1. RbLi₆TaO₆ (R3̄m, no. 166): r2SCAN net moment 0.00 μB per atom